Simulation summary

RPBE//rev-vdW-DF2 predicts that the reaction Rh(EtCp)(cod)* → Rh(cyclo[CH2CH2CHCHCH2CHCHCH])(EtCp)* + H* on Rh(211) precovered with 7.9 NH per nm² (1.78 nm² cell, cod: 1,5-cyclooctadiene) (remark: it binds differently on the clean surface) has an energy of the transition state less that on the clean surface, both relative to the gas of 1.24 eV.
optB88-vdW//rev-vdW-DF2 gives the bond-breaking step RuOF₄* → RuF₄* + O* on fluorine-precovered ruthenium (0001), 11.8 F nm⁻² (1.02 nm² of surface per periodic cell) (remark: the same calculation in rev-vdW-DF2 missed its lab check on clean surfaces' barriers; it binds differently on the clean surface) an energy of the transition state less that on the clean surface, both relative to the gas of 5.56 eV.
r2SCAN+rVV10//rev-vdW-DF2 gives the Mo((CH₃)₃CN)2(N(CH₃)₂)2* → Mo((CH₃)₃CN)2(N(CH₃)₂)* + N(CH₃)₂* step on Mo(110) with a preadsorbed CO layer of 9.1 nm⁻² (1.75 nm² of surface per periodic cell) (remark: the same calculation in rev-vdW-DF2 missed its lab check on clean surfaces' barriers; it binds differently on the clean surface) an energy of the transition state less that on the clean surface, both relative to the gas of 3.12 eV.
rev-vdW-DF2 predicts that the reaction Ir(CH2CHCHCH2)(Cp)* → Ir(CH2CHCCH2)(Cp)* + H* on Ir(211) precovered with 7.7 CO per nm² (1.82 nm² of surface per periodic cell) (remark: this method missed its lab check on clean surfaces' barriers; the clean surface was searched harder than the layer; it binds differently on the clean surface) has an energy of the transition state less that on the clean surface, both relative to the gas of 2.21 eV.